DFT (LDA) predicts that the (100) surface of Zr2FeSi2 (P4/mbm) (9.2 Å thick) has a computed band gap of 0.0 eV.